Simulation summary

RPBE//rev-vdW-DF2 predicts that the reaction CH2C(N)CHO* + O* → CH2C(N)CO* + OH* on the Cu(111) surface (remark: not checked against measurements) has a reaction energy with each species adsorbed separately of 0.30 eV.
RPBE//rev-vdW-DF2 gives the formation of CF3C(O)CC(CF3)O* and H* from an adsorbed hfac ligand on the Ru(0001) facet (hfac: hexafluoroacetylacetonate) (remark: not checked against measurements) a reaction energy with each species adsorbed separately of -0.13 eV.